Computed values

At the r²SCAN level, Pt2AuAl (P4/mmm) shows a principal component of the electric field gradient at the aluminum site of -0.58 ×10²¹ V/m², an EFG asymmetry (Al) of 0.00, a magnitude of the Al quadrupole coupling constant of 2.04 MHz and a highest Al NQR frequency of 0.613 MHz.